DFT results

cubic perovskite cesium magnesium fluoride, started as I4/mcm / RPA@r²SCAN / ΔE relative to Pm-3m: -0.02 meV atom⁻¹
lanthanum antimonide (LaSb) (F-43m, No. 216) / DFT (PBEsol) / ΔE relative to Pm-3m: 410.7 meV atom⁻¹